First-principles data

With r2SCAN+rVV10, we obtain for bulk tetragonal (P4mm) BaTiO3 (at -2.2% biaxial strain in its (001) plane) (remark: not checked against measurements) an edge a of its 5-atom cell of 3.878 Å, an edge b of its 5-atom cell of 3.878 Å and an edge c of its 5-atom cell of 4.203 Å.